Calculated properties

Calculations on Fm-3m HoAs(100) on P6/mmm LaGa2(10-12) with r2SCAN+rVV10 yield a work of separation per unit area of 1.20 J m⁻², a shortest film–substrate distance of 2.49 Å and a Φ(HoAs) − Φ(LaGa₂) of 0.00 eV.
Calculations on Pt₃Sn/Si(111) with r²SCAN yield a specific interface energy γi of -1.43 J m⁻².
Calculations on the MgMoN₂(0001) (P6₃/mmc)/Ba₂TiSi₂O₈(100) (P4bm) interface with r2SCAN+rVV10 with HSE06 band edges yield a valence-band edge of MgMoN₂ above that of Ba₂TiSi₂O₈ of 4.31 eV and a conduction-band edge of MgMoN₂ above that of Ba₂TiSi₂O₈ of -0.27 eV.
With HSE06 with spin–orbit coupling, we obtain for the GaAs₁₋ₓSbₓ (x = 0.8125)/GaAs₁₋ₓSbₓ (x = 0.625) heterojunction on a (001) InP substrate a conduction-band edge of GaAs₀.₃₇₅Sb₀.₆₂₅ above that of GaAs₀.₁₈₇₅Sb₀.₈₁₂₅ of -0.146 eV, a valence-band edge of GaAs₀.₁₈₇₅Sb₀.₈₁₂₅ above that of GaAs₀.₃₇₅Sb₀.₆₂₅ of 0.164 eV, a theoretical Eg(GaAs₀.₁₈₇₅Sb₀.₈₁₂₅) of 0.630 eV and a theoretical Eg(GaAs₀.₃₇₅Sb₀.₆₂₅) of 0.648 eV.
With r2SCAN+rVV10, we obtain for a V(110) coating on NiSi₂(110) a metal–substrate distance of 1.99 Å.
With HSE06 with spin–orbit coupling, we obtain for the InP/In₀.₅₆₂₅Ga₀.₄₃₇₅As₀.₉₃₇₅P₀.₀₆₂₅ heterojunction on a (001) InP substrate a conduction-band edge of In₀.₅₆₂₅Ga₀.₄₃₇₅As₀.₉₃₇₅P₀.₀₆₂₅ above that of InP of -0.310 eV, a valence-band edge of InP above that of In₀.₅₆₂₅Ga₀.₄₃₇₅As₀.₉₃₇₅P₀.₀₆₂₅ of -0.415 eV, a theoretical Eg(InP) of 1.384 eV and a theoretical Eg(In₀.₅₆₂₅Ga₀.₄₃₇₅As₀.₉₃₇₅P₀.₀₆₂₅) of 0.659 eV.
With r2SCAN+rVV10 with HSE06 band edges, we obtain for the BaNiF₆(11-20) (R-3m)/NdCuS₂(001) (P2₁/c) interface (remark: 4f levels left out) a valence-band edge of BaNiF₆ above that of NdCuS₂ of -3.17 eV and a conduction-band edge of BaNiF₆ above that of NdCuS₂ of -1.26 eV.
With r2SCAN+rVV10, we obtain for R-3m RbTmS2(10-14) on R-3m Ba3V2O8(01-12) a work of separation per unit area of 0.69 J m⁻², a shortest film–substrate distance of 2.27 Å and an interface dipole of 1.03 eV.
With r2SCAN with HSE06 band edges, we obtain for Y₅Sn₃/3C-SiC(001) (remark: this method failed its lab check) an Ec − EF at the interface of 0.45 eV and an EF − Ev at the interface of 1.77 eV.
With r²SCAN, we obtain for the a-Mg₀.₈Nb₀.₂O₁.₁₁N₀.₁₂–GaN interface (remark: a learned potential made the glass) an insulator density of 3.560 g/cm3 and an optical dielectric constant of the insulator of 3.523.
With r2SCAN+rVV10, we obtain for TaRuSb(110) (F-43m) on top of Ba₂BiSbO₆(10-14) (R-3) a work of separation per unit area of 2.30 J m⁻², a shortest film–substrate distance of 1.86 Å and an interface dipole of 0.58 eV.
With a dielectric-dependent hybrid with spin–orbit coupling, we obtain for the SrZrO₃/BaHfₓTi₁₋ₓO₃ (x = 0.25) heterojunction on a (001) NdScO₃ substrate a valence-band edge of SrZrO₃ above that of BaHf₀.₂₅Ti₀.₇₅O₃ of -0.653 eV, a theoretical Eg(SrZrO₃) of 5.878 eV and a theoretical Eg(BaHf₀.₂₅Ti₀.₇₅O₃) of 3.446 eV.